Simulation summary

Calculations on Y2ScCu4Ge4 [Immm] with r²SCAN yield an average Bader volume per Y atom of 14.7 Å^3, an average Bader volume per Sc atom of 12.1 Å^3, an average Bader volume per Cu atom of 14.3 Å^3 and an average Bader volume per Ge atom of 21.8 Å^3.
With r²SCAN, we obtain for PtInGe [P4/nmm] a 5d-projected local density of states at the Fermi level per eV per platinum atom of 0.17, a 5s-projected local density of states at the Fermi level per eV per indium atom of 0.038, a 5p-projected local density of states at the Fermi level per eV per indium atom of 0.28, a 4s-projected local density of states at the Fermi level per eV per germanium atom of 0.081 and a 4p-projected local density of states at the Fermi level per eV per germanium atom of 0.33.
With r2SCAN+rVV10, we obtain for KCrP2Se3S4 [C2] an electron effective mass along the b axis of 1.4 m0, an electron effective mass at 5° from [10−1] of 13 m0 and an electron effective mass at 23° from [101] of 16 m0.
With r²SCAN, we obtain for YNiIn6 [P4/mmm] a number of 4d electrons per yttrium atom in filled states of 1.9, a centre of gravity of the occupied Y 4d states with respect to the Fermi energy of -2.07 eV, a number of 3d electrons per nickel atom in filled states of 8.9, a centre of gravity of the occupied Ni 3d states with respect to the Fermi energy of -2.12 eV, a number of 5s electrons per indium atom in filled states of 1.1 and a centre of gravity of the occupied In 5s states with respect to the Fermi energy of -6.15 eV.
Calculations on Hf4C2BiSb [P-6m2] with r²SCAN yield a CIELAB lightness of 77, a CIELAB red-green coordinate a* of 0.00, a CIELAB b* of 8 and a metric chroma C*_ab of 8.
Calculations on TiCoPdSn [I-4m2] with r²SCAN yield an unscreened plasma energy of the conduction electrons of 2.53 eV, a minimum Drude plasma frequency over polarization directions of 2.36 eV, a lowest volume plasmon energy E_p of 14.53 eV, a solar absorptance at zero transmittance of 47 %, a T_lum (film thickness 10 nm) of 22 % and a hyperbolic window width of 0.00 eV.
With r²SCAN, we obtain for Li3CeBi2 [P-3m1] a Bi-site V_zz of 4.14 ×10²¹ V/m², an asymmetry parameter of the electric field gradient at Bi of 0.02, an abs(C_Q) for Bi of 42.2 MHz and a highest pure quadrupole resonance frequency of bismuth of 7.04 MHz.
With r2SCAN+rVV10, we obtain for Y2PdTe [R-3m] a λ_dip (reflectance) of 590 nm and a minimum reflectance of the dip of 22 %.
Calculations on Ni2SiP [Pbca] with r²SCAN yield an elastic stiffness constant C11 of 284 GPa, an elastic stiffness constant C12 of 135 GPa, an elastic stiffness constant C13 of 110 GPa, an elastic stiffness constant C22 of 249 GPa, an elastic stiffness constant C23 of 146 GPa and an elastic stiffness constant C33 of 254 GPa.
With r²SCAN, we obtain for Sr2Fe2Ge2N [C2/m] a shortest Fe–N bond length of 1.81 angstrom, a shortest Fe–Ge bond length of 2.44 angstrom and a shortest Sr–N bond length of 2.76 angstrom.
Calculations on ZnIn2Bi [P4/mmm] with r2SCAN+rVV10 yield an ε_1 at 633 nm of -44 and an imaginary permittivity ε″ at 633 nm of 24.
Calculations on Sc4Pt5Cu [P4/mmm] with r²SCAN yield a number of 3d electrons per scandium atom in filled states of 1.8, a centre of gravity of the occupied Sc 3d states with respect to the Fermi energy of -3.07 eV, a number of 5d electrons per platinum atom in filled states of 9.0, a centre of gravity of the occupied Pt 5d states with respect to the Fermi energy of -3.74 eV, a number of 3d electrons per copper atom in filled states of 9.8 and a centre of gravity of the occupied Cu 3d states with respect to the Fermi energy of -2.57 eV.
With r²SCAN, we obtain for SrNb2O6 [P-31m] an abs(C_Q) for Nb of 2.36 MHz, a highest pure quadrupole resonance frequency of niobium of 0.393 MHz, an O-site V_zz of 1.00 ×10²¹ V/m², an asymmetry parameter of the electric field gradient at O of 0.71, an abs(C_Q) for O of 0.620 MHz and a highest pure quadrupole resonance frequency of oxygen of 0.172 MHz.
Calculations on LaFeC2 [Amm2] with r²SCAN yield a nearest-neighbour C–C distance of 1.40 angstrom, a shortest Fe–C bond length of 1.96 angstrom and a shortest La–C bond length of 2.77 angstrom.
Calculations on Ca7Sb3N2 [I4/mmm] with r2SCAN+rVV10 yield an ε_2^inter(3 eV) of 5.1 and an ε_2^inter(5 eV) of 11.
With r²SCAN, we obtain for AgGaGeS4 [P1] a modulus of elasticity in shear of 16.7 GPa, an elastic modulus (E) of 43.2 GPa, a negative ratio of transverse to axial strain of 0.29, a density of 3.90 g/cm^3, an incompressibility K of 33.7 GPa and an elastic anisotropy index Aᵁ of 0.91. In experiments on AgGaGeS4 (orthorhombic, Fdd2), the density is 3.9726 g/cm³ (X-ray density).